{"formula": "Y2CoAl", "sg": "P4/mmm", "case": "(110) surface, 7.2 Å film", "xc": "HSE06", "DOS within ~0.2 eV of EF [states/eV per atom]": 0.516, "degree of spin polarisation around EF [%]": 11.41, "largest single-site spin moment (m_max) [μ_B]": 1.848}
{"formula": "YZn₂Ga", "sg": "P6₃/mmc", "xc": "HSE06", "DOS within ~0.2 eV of EF [states/eV per atom]": 0.139}
{"formula": "Ni₂CuIn₂", "case": "slab cut parallel to the (112̄0) plane, thickness ≈ 8 Å, indices referred to the ordered cell, Al substituted for the outermost In", "xc": "HISS", "remark": "doubtful", "DOS within ~0.2 eV of EF [states/eV per atom]": 0.373}
{"formula": "ScHfN2", "sg": "P4/mmm", "case": "(110) surface, 11.2 Å film", "xc": "LDA", "DOS within ~0.2 eV of EF [states/eV per atom]": 0.271}